Computed values

With SevenNet-0 (machine-learned potential), we obtain for the (110) surface of AuCuSi (space group F-43m) (6.1 Å film) a surface formation energy of 0.6 J/m².

Calculations on a neutral tantalum monovacancy (V_Ta) in TaNb2N3 (space group P-3m1) (48-atom cell) with PBEsol yield a density of states within about 0.4 eV of the Fermi energy of 0.240 states/eV per atom.

Calculations on the Ti3Ni2 (110) surface (space group P4/mmm) (8.4 Å film) with PBEsol yield a surface formation energy of 1.8 J/m².

With r²SCAN, we obtain for Sc3Zr (space group P4/mmm) a cell parameter a of 3.244 Å, a unit cell dimension c of 9.274 Å, a mass per unit volume of 3.847 g/cm³, an average distance from each atom to its closest neighbor of 3.207 Å and a smallest interatomic separation of 3.195 Å.

With GFN1-xTB (tight binding), we obtain for Ti17Sn (space group Pmmm) (middle pair) a pair binding energy (negative = bound) of 0.225 eV.

With r²SCAN, we obtain for a substitutional molybdenum impurity at the niobium site (Mo_Nb) in A15 niobium-tin (space group Pm-3n) (1 in 24) a substitutional energy of 0.1 eV.

Calculations on the (100) surface of BaMg2O3 (space group Immm) (7.1 Å film) with LDA yield an E_vac − E_CBM of 2.2 eV.

With PET-OMAD-S (machine-learned potential), we obtain for a neutral yttrium monovacancy (V_Y) (6-fold site) in Y8BTe4S3 (space group R-3m) (32-atom cell, from the pure elements) a ΔE_f of 2.9 eV.

With r²SCAN, we obtain for La2Sc4As2S (space group Cm) an enthalpy of formation of -1.2 eV/atom.

With PET-OMat-S (machine-learned potential), we obtain for HfPtSi (space group P21/m) an enthalpy of formation of -1.1 eV/atom.

With HSE06, we obtain for the (101) surface of V3Rh2 (space group I4/mmm) (8.6 Å film) a WF of 4.3 eV.

With r2SCAN+D3(BJ), we obtain for the Sc6S5 (110) surface (space group C2/m) (10.3 Å film) a WF of 2.9 eV.

With PBEsol, we obtain for NbAl8 (space group R3m) (far pair) a density of states within about 0.4 eV of the Fermi energy of 0.438 states/eV per atom.

With r²SCAN, we obtain for the (110) surface of CoAgCu4 (space group P4mm) (7.3 Å film) an average distance from each atom to its closest neighbor of 2.491 Å, an extent of the slab's atomic coordinates along the surface normal of 6.162 Å and a smallest interatomic separation of 2.434 Å.

With PBEsol, we obtain for the HfNi8 (110) surface (space group I4/mmm) (10.7 Å film) a magnetic moment per atom of 0.3 μB/atom.

With HSE06, we obtain for Rb2SiAs2 (space group Ibam) a calculated widest band gap in the vicinity of the Fermi level of 1.699 eV and a calculated electronic gap between occupied and empty levels of 1.699 eV.

With PBEsol+SOC, we obtain for LiFeHf2O6 (space group R3) a magnetic moment per atom of 0.5 μB/atom.

With HSE06, we obtain for Cs2Sb2Al2O7 (space group P-3m1) a cell volume per atom of 20 Å³ per atom.

With r²SCAN, we obtain for GaBP2 (space group Cmmm) a CBM effective mass of 0.22 m_0.

Calculations on a substitutional sulfur impurity at the nitrogen site (S_N) (site 3 of 7) in ScGa3Al3N7 (space group Cm) (1 in 21) with PBEsol (remark: doubtful: the moment doesn't fit the electron count, so bands are partly filled on this k-mesh) yield a total magnetization of the cell of 0.889 μ_B and a highest spin moment of any atom of 0.074 μ_B.

With r²SCAN, we obtain for MgLu2Ge2 (space group P4/mbm) a cell parameter a of 7.108 Å and a unit cell dimension c of 4.131 Å.

Calculations on the Ta2Ru5As (100) surface (space group Pbam) (10.8 Å film) with r²SCAN yield an average distance from each atom to its closest neighbor of 2.559 Å, an extent of the slab's atomic coordinates along the surface normal of 9.657 Å and a smallest interatomic separation of 2.487 Å.

With r²SCAN, we obtain for a substitutional arsenic impurity at the silicon site (As_Si) in Mn3Co4Si (space group I4/mmm) (1 in 4) a density of states within about 0.4 eV of the Fermi energy of 0.553 states/eV per atom, a spin polarization P close to the Fermi level of 65.89 %, a total magnetization of the cell of 53 μ_B and a highest spin moment of any atom of 3.262 μ_B.

With HSE06, we obtain for a neutral Te-on-Sn antisite (next to 5 Se and 1 Te) in Sn3Ge3Se5Te (space group P1) (36-atom cell, from the pure elements) (remark: doubtful: it includes the strain energy of another functional's geometry) a ΔE_f of 1.7 eV.

Calculations on a neutral Te vacancy (3-fold site) in Sn2Te3 (space group R-3m) (35-atom cell) with r2SCAN+rVV10 yield a density of states within about 0.4 eV of the Fermi energy of 0.463 states/eV per atom.

With r2SCAN+SOC, we obtain for Sb substituting for Sc in ScZrN2 (space group P4/mmm) (1 in 8) a substitutional energy of 7.8 eV.

With PBEsol, we obtain for BaSr5O6 (space group C2/m) a Debye temperature (elastic) of 408.1 K.

With HSEsol, we obtain for Bi substituting for Te in InGa3TeSe3 (space group P3m1) (1 in 4) (remark: doubtful) a total magnetization of the cell of 0.000 μ_B and a highest spin moment of any atom of 0.000 μ_B.

Calculations on the (110) surface of ReGaSi (space group P4/nmm) (9.0 Å film) with r2SCAN+rVV10 (remark: doubtful: it includes the strain energy of another functional's geometry) yield a surface formation energy of 2.4 J/m².

Calculations on the Mn2Ga2Si (0001) surface (space group P-3m1) (5.0 Å film) with PBEsol+DMFT yield a long-time d-shell moment in the paramagnet (maximum over sites) of 2.890 μ_B and a largest instantaneous d-shell magnetic moment of 3.188 μ_B.

With optB88-vdW, we obtain for the (110) surface of VW2Si6 (space group I4/mmm) (4.5 Å film) (remark: doubtful: it includes the strain energy of another functional's geometry) a surface formation energy of 2.2 J/m².

Calculations on a substitutional lead impurity at the indium site (Pb_In) in Ti3Ir4In (space group P4/mmm) (1 in 4) with r²SCAN yield a density of states within about 0.4 eV of the Fermi energy of 0.613 states/eV per atom.